Computed values

When n-type carriers in langasite-type La3Ga5SnO14 is calculated with r²SCAN + SOC, the Seebeck coefficient at 600 K and a carrier concentration of 1e+18 cm⁻³ is -473 μV K⁻¹, the Seebeck coefficient at 600 K and a carrier concentration of 1e+19 cm⁻³ is -278 μV K⁻¹ and the Seebeck coefficient at 600 K and a carrier concentration of 1e+20 cm⁻³ is -110 μV K⁻¹.

When holes in ZnSn2F6 (P21/c) is calculated with r²SCAN + SOC, the Seebeck coefficient at 600 K and a carrier concentration of 1e+18 cm⁻³ is 774 μV K⁻¹, the Seebeck coefficient at 600 K and a carrier concentration of 1e+19 cm⁻³ is 576 μV K⁻¹, the Seebeck coefficient at 600 K and a carrier concentration of 1e+20 cm⁻³ is 378 μV K⁻¹ and the Seebeck coefficient at 600 K and a carrier concentration of 1e+21 cm⁻³ is 183 μV K⁻¹.

When n-type carriers in KAs4O6(N3) (No. 191) is calculated with HSE06 + SOC, the Seebeck coefficient at 600 K and a carrier concentration of 1e+18 cm⁻³ is -504 μV K⁻¹, the Seebeck coefficient at 600 K and a carrier concentration of 1e+19 cm⁻³ is -310 μV K⁻¹, the Seebeck coefficient at 600 K and a carrier concentration of 1e+20 cm⁻³ is -148 μV K⁻¹ and the Seebeck coefficient at 600 K and a carrier concentration of 1e+21 cm⁻³ is -92 μV K⁻¹.

When valence-band holes in SrAgP (No. 194) is calculated with HSE06 + SOC, the Seebeck coefficient at 600 K and a carrier concentration of 1e+18 cm⁻³ is 472 μV K⁻¹, the Seebeck coefficient at 600 K and a carrier concentration of 1e+19 cm⁻³ is 278 μV K⁻¹ and the Seebeck coefficient at 600 K and a carrier concentration of 1e+20 cm⁻³ is 112 μV K⁻¹.